formula	system	functional	kinetic energy of SiBr along the surface normal at t = 9.03 fs [eV]	kinetic energy of SiBr along the surface normal at t = 18.41 fs [eV]	kinetic energy of SiBr along the surface normal at t = 28.05 fs [eV]	kinetic energy of SiBr along the surface normal at t = 38.02 fs [eV]	kinetic energy of SiBr along the surface normal at t = 50.14 fs [eV]	kinetic energy of SiBr along the surface normal at t = 61 fs [eV]
clean Si(100)-p(2×2) (buckled dimers) + 3.4 HBr/nm²	recoil ejection of SiBr from the surface, single 19.03 eV recoil event, entire SiBr fragment knocked perpendicularly away from the surface, initially held by 3 Si–Si bonds with its Si atom 2.07 Å lower than the highest atom, lateral cell area 1.18 nm², 0 K	r²SCAN molecular dynamics	18.06	15.94	13.72	12.37	11.22	10.41